{"formula": "Y5SnTe4", "sg": "I4/m, No. 87", "case": "neutral yttrium-on-tellurium antisite (Y_Te), 30-atom host supercell", "xc": "r2SCAN+SOC", "D(E) averaged from about 0.4 eV below to about 0.4 eV above E_F [states/eV per atom]": 0.483}
{"formula": "Pd2Al", "sg": "Pnma, No. 62", "xc": "HSE06", "D(E) averaged from about 0.4 eV below to about 0.4 eV above E_F [states/eV per atom]": 0.289}
{"formula": "MoAl4", "sg": "Cm, No. 8", "case": "cadmium replacing molybdenum (Cd_Mo) (10-fold site), on 1 of 6 sublattice sites", "xc": "r2SCAN", "D(E) averaged from about 0.4 eV below to about 0.4 eV above E_F [states/eV per atom]": 0.282}
{"formula": "Sc2W2C3", "sg": "P-1", "xc": "HSE06", "D(E) averaged from about 0.4 eV below to about 0.4 eV above E_F [states/eV per atom]": 0.252}